We ran optB88-vdW on Ta$_4$ZnGaC$_2$ (space group No. 187) and found that its near-Fermi-level density of states (DOS, window half-width ≈ 0.2 eV) is 0.352 states/eV per atom.

When Hf$_4$AuS$_8$(0 0 1) (space group No. 216) (15.6 Å thick film) is calculated with hybrid DFT (HSE06), the near-Fermi-level density of states (DOS, window half-width ≈ 0.2 eV) is 0.263 states/eV per atom.

When a 2D sheet of Sb$_3$Se$_4$ (space group No. 12) (thickness of 2 layers) is calculated with BEEF-vdW, the near-Fermi-level density of states (DOS, window half-width ≈ 0.2 eV) is 0.234 states/eV per atom.

We ran DFT (r2SCAN) on Nb$_3$Rh(1 1 0) (space group No. 225) (4.5 Å thick film) and found that its near-Fermi-level density of states (DOS, window half-width ≈ 0.2 eV) is 0.824 states/eV per atom.

We ran MS0 on Ti$_3$MoAl$_2$(10$\bar{1}$0) (space group No. 164) (15.4 Å thick film) and found that its near-Fermi-level density of states (DOS, window half-width ≈ 0.2 eV) is 0.575 states/eV per atom.

We ran DFT (PBEsol) on V$_4$MoPt$_5$ (space group No. 123) and found that its near-Fermi-level density of states (DOS, window half-width ≈ 0.2 eV) is 0.737 states/eV per atom, its Hill shear modulus is 158.0 GPa, its isotropic Young's modulus in the Voigt–Reuss–Hill (VRH) scheme is 398.3 GPa, its C11 is 588.9 GPa, its C12 is 82.07 GPa and its C13 is 171.6 GPa.

We ran DFT (PBEsol) on LaAg2Si2 (space group I4/mmm) and found that its near-Fermi-level density of states (DOS, window half-width ≈ 0.2 eV) is 0.258 states/eV per atom.

We ran hybrid DFT (HSE06) on a film with its surfaces parallel to the (110) planes of CoPt$_5$ (approx. thickness: 8 Å, orientation: {100} (parent cubic basis)) and found that its near-Fermi-level density of states (DOS, window half-width ≈ 0.2 eV) is 0.449 states/eV per atom, its spin polarisation of the electronic states near the Fermi level is -4.29 % and its maximum spin magnetic moment on a single atom is 2.541 Bohr magnetons.

When Zr$_2$V$_3$Pt(10$\bar{1}$0) (space group No. 194) (13.2 Å thick film) is calculated with WC, the near-Fermi-level density of states (DOS, window half-width ≈ 0.2 eV) is 1.227 states/eV per atom.

We ran hybrid DFT (HSE06) on MoSn$_5$(1 0 0) (space group No. 140) (3.6 Å thick film) and found that its near-Fermi-level density of states (DOS, window half-width ≈ 0.2 eV) is 0.641 states/eV per atom.

We ran HISS on ScAl$_2$(10$\bar{1}$0) (space group No. 194) (9.2 Å thick film) and found that its near-Fermi-level density of states (DOS, window half-width ≈ 0.2 eV) is 0.529 states/eV per atom.

When Sc$_2$N (space group No. 186) is calculated with optB88-vdW, the near-Fermi-level density of states (DOS, window half-width ≈ 0.2 eV) is 0.811 states/eV per atom.

When HfRuPtSi$_2$(1 0 0) (space group No. 119) (5.9 Å thick film) is calculated with DFT (PBEsol), the near-Fermi-level density of states (DOS, window half-width ≈ 0.2 eV) is 0.727 states/eV per atom.

When Rh$_2$NiAl$_3$ (space group No. 123) is calculated with DFT (r2SCAN), the near-Fermi-level density of states (DOS, window half-width ≈ 0.2 eV) is 0.393 states/eV per atom.

When the (001) surface of Hf5C4N (space group I4/m) (9.2 Å film) is calculated with hybrid DFT (HSE06), the near-Fermi-level density of states (DOS, window half-width ≈ 0.2 eV) is 0.123 states/eV per atom.

When Au$_2$CuSn$_4$(1 1 0) (space group No. 12) (3.9 Å thick film) is calculated with DFT (PBEsol) (remark: doubtful), the near-Fermi-level density of states (DOS, window half-width ≈ 0.2 eV) is 0.540 states/eV per atom.